Computed values

Zr-Ru compound Zr<sub>5</sub>Ru (#123), (110) facet, 4.6 Å film by HSE06 -> density of states N(E) averaged over approximately E<sub>F</sub> ± 0.2 eV 0.887 states/eV per atom
Ti-Mo-Co compound Ti<sub>6</sub>MoCo<sub>5</sub> (#65) by MACE-MPA-0 (machine-learned potential) -> V/N 13.6 A^3/atom
Hf-Ni-Zn compound HfNiZn<sub>11</sub> (#2), neutral Va<sub>Zn</sub> defect (next to 2 Ni and 8 Zn), 26-atom cell by HISS -> density of states N(E) averaged over approximately E<sub>F</sub> ± 0.4 eV 0.269 states/eV per atom
Ba-Ir compound BaIr (#194), neutral Va<sub>Ir</sub> defect (site 2 of 2), 32-atom cell, Ir-rich by MS0 (remark: doubtful: it includes the strain energy of another functional's geometry) -> E<sub>form</sub> 1.50 eV
Ga2Al4P3Sb3 (P-4m2), In substituting for Ga, 25% In by SCAN -> theoretical largest spacing between adjacent energy levels near the Fermi level 0.586 eV, theoretical E<sub>LUMO</sub> − E<sub>HOMO</sub> 0.586 eV
bismuth selenide Bi<sub>5</sub>Se<sub>8</sub> (#216), (001) facet, 6.0 Å film by r2SCAN -> work function φ 5.21 eV
Cs<sub>3</sub>RbBr<sub>4</sub>F<sub>4</sub> (#38) by PBEsol -> CBM effective mass 1.23 m0
LaAgOSe (#129), (100) facet, 4.1 Å film by LDA -> ionization energy 4.76 eV
ZrAl2Si (I4/mmm), (100) surface, 5.7 Å film by HSE06 (remark: doubtful: it includes the strain energy of another functional's geometry) -> surface formation energy 1.76 J/m2
Mg-In-Bi compound MgIn<sub>2</sub>Bi (#123), Tl<sub>In</sub> defect, 1 in 16 by HSE06 -> density of states N(E) averaged over approximately E<sub>F</sub> ± 0.4 eV 0.379 states/eV per atom
Pr<sub>2</sub>O<sub>2</sub>S (#164), (11-20) facet, 3.9 Å film by PET-OMat-S (machine-learned potential) -> surface formation energy 0.87 J/m2
Fe-Ga-Al compound Fe<sub>6</sub>Ga<sub>2</sub>Al (#12), neutral Al<sub>Ga</sub> defect, 27-atom cell, from the pure elements by PET-OMat-S (machine-learned potential) -> E<sub>form</sub> -0.35 eV
calcium copper zinc antimonide Ca<sub>3</sub>Cu<sub>2</sub>Zn<sub>2</sub>Sb<sub>4</sub> (#164), neutral Zn<sub>Cu</sub> defect, 44-atom cell, from the pure elements by LDA (remark: doubtful: it includes the strain energy of another functional's geometry) -> E<sub>form</sub> 0.38 eV
Sc3RhIn3Sn2 (P-62m), (10-10) surface, 12.7 Å film by HSE06 (remark: doubtful: it includes the strain energy of another functional's geometry) -> surface formation energy 0.82 J/m2
yttrium scandium selenide YScSe<sub>2</sub> (#123) by LDA -> density of states N(E) averaged over approximately E<sub>F</sub> ± 0.4 eV 0.633 states/eV per atom
(110) NaLiZnSe2 surface (C2/m), 11.4 Å film by PBEsol -> CBM depth below vacuum 3.19 eV
palladium nickel antimonide PdNiSb (#216) by TM -> theoretical band gap E<sub>g</sub> 0.00 eV
barium niobium tin oxide Ba<sub>2</sub>NbSnO<sub>6</sub> (#225) by PBEsol (remark: doubtful: the cell and its end members may not have kept one structure) -> E<sub>mix</sub> (ref. BaSnO<sub>3</sub> and BaNbO<sub>3</sub>, both Pm-3m) 64.31 meV atom⁻¹
U-Ga compound U<sub>3</sub>Ga<sub>5</sub> (#65), Ge<sub>Ga</sub> defect (site 2 of 3), 5% Ge by PBEsol -> lattice constant a 8.046 Å, unit cell dimension b 9.063 Å, lattice parameter c 3.865 Å, mean distance between the dopant and its 12 nearest neighbours 2.952 Å, relative change in mean atomic volume 0.005 %
Sc<sub>4</sub>BiTe<sub>2</sub>Se (#10) by r2SCAN -> lattice constant a 7.136 Å, unit cell dimension b 4.100 Å, lattice parameter c 7.141 Å
yttrium gallium nitride YGaN<sub>2</sub> (#156), (11-20) facet, 7.0 Å film by HSE06 -> surface formation energy 0.82 J/m2
Hf<sub>2</sub>Se<sub>3</sub>Te (#6), nanosheet, 1 layer by HSE06+D3 -> ionization energy 5.40 eV
Y-Rh-Zn compound Y<sub>6</sub>RhZn (#12) by r2SCAN -> density of states N(E) averaged over approximately E<sub>F</sub> ± 0.4 eV 1.163 states/eV per atom
HfTi2Rh4In (C2/m) by PBEsol -> V/N 15.5 A^3/atom
yttrium tungsten nitride YWN<sub>3</sub> (#15), (001) facet, 11.6 Å film by r2SCAN -> CBM depth below vacuum 3.82 eV
Fe-Co-Ni-Pt compound Fe<sub>4</sub>Co<sub>3</sub>NiPt<sub>4</sub> (#44) by GAM -> density of states N(E) averaged over approximately E<sub>F</sub> ± 0.4 eV 0.682 states/eV per atom, spin polarization ratio near the Fermi energy -59.92 %, largest single-site spin moment (m<sub>max</sub>) 3.108 Bohr magnetons
TiNbCN (#99) by r2SCAN -> density of states N(E) averaged over approximately E<sub>F</sub> ± 0.4 eV 0.407 states/eV per atom
Ta-Fe compound TaFe (#221), (110) facet, 10.7 Å film by HSE06 -> magnetization M 0.52 μB per atom
nickel indium carbide Ni<sub>6</sub>In<sub>2</sub>C (#225), (111) facet, 17.3 Å film by r²SCAN+rVV10 -> work function φ 4.90 eV
AgCu7 (Fmmm) by r²SCAN+SOC -> density of states N(E) averaged over approximately E<sub>F</sub> ± 0.4 eV 0.287 states/eV per atom
gallium sulfide GaS (#166), Co<sub>Ga</sub> defect, 1 in 14 by rVV10 -> net spin magnetic moment per cell 2 Bohr magnetons, largest single-site spin moment (m<sub>max</sub>) 1.674 Bohr magnetons
Sr2In2O5, (100) film, about 14 Å thick (on the ordered crystal's own axes), with Pb for the outermost Sr by TASK -> theoretical band gap E<sub>g</sub> 3.07 eV